First-principles data

## Cu4Zn3 (No. 71), under an applied pressure of 7.5 GPa
hybrid DFT (HSE06) results
cell volume per atom: 12.2 Å3/atom

## Mo5RuGe2 (P-4m2)
DFT (r2SCAN) results
mean density of states in a window of roughly ±0.2 eV centred on EF: 0.659 states/eV per atom

## Co4MoNb (No. 12)
DFT (LDA) results
total magnetic moment per atom: 0.37 μB per atom

## CGaMo2 (No. 160)
MS2 results
mean density of states in a window of roughly ±0.2 eV centred on EF: 0.518 states/eV per atom
average Fermi velocity: 4.595 10⁵ m/s

## B2 RuSc (No. 221)
PET-OMat-S (machine-learned potential) results
polycrystalline shear modulus in the Voigt-Reuss-Hill approximation: 44.41 GPa
E_Hill: 120.2 GPa
elastic constant C11: 214.1 GPa
elastic constant C12: 98.25 GPa
elastic constant C44: 37.14 GPa
Poisson's ratio from the Hill-averaged bulk and shear moduli: 0.354
lab value: Young's modulus 155 GPa (B2)

## C3N4Ti5Zr2 (No. 160), -1.2% (0001) biaxial strain
DFT (r2SCAN) results
mean density of states in a window of roughly ±0.4 eV centred on EF: 0.300 states/eV per atom
strain energy per atom: 5.538 meV atom⁻¹
⟨σ∥⟩ (tension positive): -6.758 GPa

## Al8AsN2P4Sb (No. 42), under uniaxial strain of +4.5% in the [001] direction
DFT (PBEsol) results
cell volume per atom: 18.7 Å3/atom

## Ba2BiO6Ta (No. 12), under uniaxial strain of -1.5% in the [010] direction
hybrid DFT (HSE06) results
a: 10.46 Å
lattice constant b: 5.947 Å
c-axis lattice parameter: 6.131 Å
crystallographic density Dx: 8.108 g/cc
mean NN distance: 2.166 Å
shortest Ta nearest-neighbour distance: 1.989 Å

## Cl4H2Si2 (No. 14), under an applied pressure of 3 GPa
PBEsol+D3(BJ) results
calculated min. direct gap: 4.359 eV

## Hf2S2SeTe (No. 8)
r2SCAN+D3(BJ) results
shortest Te nearest-neighbour distance: 2.876 Å
distance from Te to its farthest first-shell neighbor: 2.879 Å

## CuMnPb4Sc2 (No. 38)
DFT (PBEsol) results
crystallographic density Dx: 9.912 g/cc
mean NN distance: 2.827 Å
a: 8.488 Å
lattice constant b: 3.384 Å
c-axis lattice parameter: 12.10 Å
mean bond length between the Pb site and its 12 nearest neighbours: 3.195 Å

## Mn6PdPt (No. 225)
PET-OMat-S (machine-learned potential) results
cell volume per atom: 12.3 Å3/atom

## AlCOY (No. 166)
SevenNet-l3i5 (machine-learned potential) results
remark: without LO-TO splitting
maximum zone-center phonon frequency (no LO-TO splitting): 695 cm⁻¹

## Mg2ZrTiPd4Bi4 (I-4)
DFT (r2SCAN) results
crystallographic density Dx: 9.047 g/cc
mean NN distance: 2.747 Å
a: 6.418 Å
c-axis lattice parameter: 12.92 Å
mean bond length between the Pd site and its 8 nearest neighbours: 2.787 Å

## C2H5N7O4 (No. 14), under an applied pressure of 1.5 GPa
r2SCAN+D3(BJ) results
remark: without LO-TO splitting
maximum zone-center phonon frequency (no LO-TO splitting): 3424 cm⁻¹

## CdNRhSr2 (No. 123), uniaxial [001] strain of +2%, laterally clamped
DFT (PBEsol) results
mean density of states in a window of roughly ±0.2 eV centred on EF: 0.412 states/eV per atom
strain energy per atom: 6.731 meV atom⁻¹
σ_uniaxial (tensile > 0): 4.836 GPa

## Si7Sn (No. 166)
DFT (r2SCAN) results
cell volume per atom: 21.5 Å3/atom

## HgSSeZn (No. 156), -3% (10-10) biaxial strain
DFT (r2SCAN) results
strain energy per atom: 14.05 meV atom⁻¹
⟨σ∥⟩ (tension positive): -2.915 GPa

## BaLi4Se3 (No. 63)
DFT (r2SCAN) results
crystallographic density Dx: 3.834 g/cc
mean NN distance: 2.622 Å
a: 4.323 Å
lattice constant b: 13.55 Å
c-axis lattice parameter: 11.88 Å
average distance from the Li site to the atoms in its nearest-neighbour shell: 2.960 Å

## ScI3 (Cmcm)
DSH results
calculated min. direct gap: 3.614 eV

## CrFe5Al2 (I4/mmm)
DFT (LDA) results
remark: without LO-TO splitting
maximum zone-center phonon frequency (no LO-TO splitting): 414 cm⁻¹

## In2Ga4TeS3Se2 (Cm), +4.5% shear strain between [010] and [001]
HSE06+D3 results
mean NN distance: 2.444 Å
shortest S nearest-neighbour distance: 2.343 Å
distance from S to its farthest first-shell neighbor: 2.543 Å

## Hg2SeTe2Zn (No. 156), under an applied pressure of 6 GPa
hybrid DFT (HSE06) results
calculated min. direct gap: 0.288 eV

## Hf7P3 (No. 186)
HSEsol results
calculated band gap Eg: 0.00 eV